Computed values

At the r2SCAN+rVV10 level, the reaction WCl5 → WCl4* + Cl* (dissociative adsorption) on clean niobium (110) surface (A = 1.23 nm² per surface cell) shows a net Bader charge of the reacting Nb atom at the saddle point of 0.42 e, a net Bader charge of the reacting W atom at the saddle point of 0.73 e and a net Bader charge of the reacting Cl atom at the saddle point of -0.69 e.